| formula | functional | remark | net moment [μB/atom] |
|---|---|---|---|
| monoclinic double perovskite HoO6Sr2Ta | DFT-PBEsol | 4f moments left out | 0.00 |